Calculated properties

Calculations on monoclinic Al<sub>2</sub>S<sub>2</sub>Se [Cc] with r²SCAN yield a density of 2.810 g/cm³, a lattice constant b of 6.658 Å, a lattice constant c of 7.192 Å and a β of the conventional cell of 121.5 °.
With PET-OMat-S (machine-learned potential), we obtain for tetragonal ZrSnO<sub>4</sub> [I-4m2] (ε<sub>biax</sub> = +1.6% in the (001) plane) (remark: without LO-TO splitting) a highest zone-center phonon of 638 cm⁻¹.
With HSE06, we obtain for Sr3ZnMg3Si2 [P-62m] (remark: doubtful: it includes the strain energy of another functional's geometry) a formation energy of -0.3 eV per atom.
Calculations on monoclinic Be<sub>2</sub>Zn<sub>2</sub>Te<sub>3</sub>S [Cm] with HSE06 (remark: doubtful: it includes the strain energy of another functional's geometry) yield an energy of mixing from BeZnS2 and BeZnTe2 in the Cm structure of 65.11 meV/atom.
With AM05, we obtain for monoclinic Li<sub>2</sub>PbBr<sub>4</sub> [C2/m] an electron effective mass of 0.49 electron masses.
With optB88-vdW, we obtain for tetragonal YRh<sub>2</sub>NiB [P4/mmm] (remark: without LO-TO splitting) a highest zone-center phonon of 515 cm⁻¹.
Calculations on YBiO2F2 [P-4m2] with HSE06+BSE yield a median energy of the optical transitions of 6.699 eV.
With HSE06, we obtain for tetragonal BaCuSn<sub>2</sub>Ge [I4mm] a density of states within about 0.4 eV of the Fermi level of 0.228 states/eV per atom, a highest zone-centre vibration of the computed cell of 190.8 cm⁻¹ and an energy of mixing from BaCuSn3 and BaCuGe3 in the I4mm structure of 8.613 meV/atom.